First-principles data

surface reaction Ni(CH2CHCH2)* + O* ⟶ Ni(CH2CHCH)* + OH* on the Ni(111) slab by harmonic transition-state theory on RPBE//rev-vdW-DF2 => log10 of the forward rate constant in s⁻¹ at 200 °C, per site at unit coverages -4.3, log10 of the forward rate constant in s⁻¹ at 300 °C, per site at unit coverages -1.5, log10 of the forward rate constant in s⁻¹ at 400 °C, per site at unit coverages 0.5, log10 of the reverse reaction rate per site in s⁻¹ at unit coverages and 300 °C 6.1
Ga dangling-bond site backed by three N and substituted with Si, near the interface of SiO2 on the polar orientations of Al0.25Ga0.75N, 0.5 Å into the Al0.25Ga0.75N from interface 1, the metal face, (0001), of Al0.25Ga0.75N against SiO2 by HSE (remark: one site in one model; shallow levels aren't counted; a nearby site is lower; a lower state of another sort isn't counted; the carrier is trapped on other atoms nearby) => thermodynamically stable charge state for E_F at the Al0.25Ga0.75N valence band maximum 2 e, stable charge state at the CBM of Al0.25Ga0.75N -1 e
H segregant at the Σ11 (332)[1-10] STGB in fcc Cu, one solute atom per 1.20 nm² by r²SCAN (remark: only its sign was checked against measurements) => change in Griffith work of interfacial separation per solute atom (Rice-Wang, negative if embrittling), solute kept at the site where cleavage finds it -0.55 eV, change in work of separation per unit area (solute left in its as-cleaved position) -0.07 J/m2
an O vacancy with added 2 H near the interface of monoclinic HfO2(001) on amorphous SiO2, 0.7 Å into the monoclinic HfO2 from interface 1 by HSE (remark: one site in one model) => total spin magnetisation in charge state +1 1 μ_B, largest atomic Hirshfeld spin population, on Hf, charge state +1 0.47 μ_B
a free-standing (11-20) film of 12 cation layers cut from hexagonal (P-3m1) La2O3, indexed on a 3.9 × 3.9 × 6.1 Å cell, bare by r2SCAN on r2SCAN+rVV10 geometries (remark: not checked against measurements) => surface energy per unit area (mean of both faces) 1.1 J/m2, energy with respect to the hexagonal (P-3m1) bulk polymorph 242.0 meV per cation, absolute electrostatic potential energy difference between the vacuum regions on either side of the slab 0.00 eV
a-In–Ga–Zn–O with cation ratio In:Ga:Zn = 1:3:6, O atom (bonded to 2 Ga and 1 Zn at 1.87 to 1.97 Å), defect-free, quenched sample 7 by r²SCAN (remark: such values missed their lab check; a learned potential made the glass; the sign means little, as η is near 1) => ¹⁷O quadrupolar coupling constant C_Q 3.93 MHz, quadrupole asymmetry parameter η 0.91
Si vacancy on the Si-terminated (101) surface of C11b WSi2, ideal cut, lowest-energy termination by RPBE + transition-state theory with r2SCAN vibrations (remark: the same calculation in r2SCAN missed its lab check on pure metals' adatoms; this ideal face wouldn't be stable in equilibrium; may not be converged with the cell's size) => log10 of the mass-transfer surface diffusivity δ_s·D_s in cm^3/s across [010] at 100 °C, stoichiometric composition -53.0, log10 of the mass-transfer surface diffusivity δ_s·D_s in cm^3/s across [010] at 300 °C, stoichiometric composition -37.4, log10 of the mass-transfer surface diffusivity δ_s·D_s in cm^3/s across [010] at 400 °C, stoichiometric composition -33.0
sodium chloride (space group Fm-3m), in tension along [111], other stresses relaxed by r²SCAN => E_strain at tensile strain ε = 1% 0.3 meV atom⁻¹, E_strain at tensile strain ε = 2.5% 1.7 meV atom⁻¹, E_strain at tensile strain ε = 5% 6.5 meV atom⁻¹, E_strain at tensile strain ε = 7.5% 14.3 meV atom⁻¹, E_strain at tensile strain ε = 10% 25.3 meV atom⁻¹, E_strain at tensile strain ε = 12.5% 39.3 meV atom⁻¹